DFT results

When K₂MgSnTe₄ in I4̄2m is calculated with HSE06, the calculated VBM–CBM gap is 1.62 eV.